Calculated properties

r²SCAN+rVV10 gives the (100) LiTlBr₄ surface (space group I-4) an ionization potential of 7.62 eV. r2SCAN predicts that the (100) CaAg₂S₂ surface (space group I4₁/amd) has an ionization potential of 5.24 eV. r2SCAN gives the (001) ZrSnS₃ surface (space group Pnma) an ionization potential of 5.78 eV. r²SCAN+D4 gives the (100) surface of Nb2WO5I6 (space group C2) an ionization potential of 5.75 eV. r2SCAN gives the (10-14) MgZrN₂ surface (space group R-3m) an ionization potential of 4.19 eV. r²SCAN+U gives the (112) FePO₄ surface (space group Cmcm) an ionization potential of 8.03 eV. r²SCAN+U gives the (001) NiPdCl₄ surface (space group P2/m) an ionization potential of 6.74 eV. r²SCAN+rVV10 predicts that the (110) BeCN₂ surface (space group I-42d) has an ionization potential of 6.82 eV. r2SCAN predicts that the (001) NaMgSb surface (space group P4/nmm) has an ionization potential of 3.24 eV. r2SCAN gives the (010) Fe₂GeO₅ surface (space group Pbam) an ionization potential of 6.91 eV. r²SCAN+U predicts that the (111) Sr₃Fe₄O₉ surface (space group Im-3) has an ionization potential of 5.30 eV. r2SCAN gives the (10-1) surface of Y3Mg2NbN6 (space group C2/m) an ionization potential of 3.85 eV. r²SCAN+rVV10 predicts that the (211) CoBr₂ surface (space group Pnnm) has an ionization potential of 6.50 eV. r2SCAN gives the (100) surface of KNbF6 (space group Fm-3m) an ionization potential of 9.99 eV. r²SCAN+rVV10 gives the (10-14) RhBO₃ surface (space group R-3c) an ionization potential of 6.33 eV. r2SCAN predicts that the (10-11) Al₄TiO₈ surface (space group R-3m) has an ionization potential of 6.43 eV. r2SCAN predicts that the (001) surface of perovskite NaSbO3 (space group Pnma) has an ionization potential of 7.02 eV. r2SCAN predicts that the (100) AgHg₆InSi₄O₄F₂₄ surface (space group C2) has an ionization potential of 8.27 eV. r2SCAN predicts that the (001) TiTa₂O₇ surface (space group C2/m) has an ionization potential of 5.83 eV. r2SCAN predicts that the (110) ZnMn₂S₃ surface (space group Cmc2₁) has an ionization potential of 6.09 eV. r²SCAN+rVV10 predicts that the (001) VSI surface (space group P2₁/m) has an ionization potential of 5.43 eV. r2SCAN gives the (10-14) Ca₃SeF₄ surface (space group R-3m) an ionization potential of 4.55 eV. r²SCAN+rVV10 predicts that the (101) BaCl₂ surface (space group I4₁/amd) has an ionization potential of 7.51 eV. r2SCAN gives the (110) NaCaBi surface (space group P4/nmm) an ionization potential of 3.26 eV.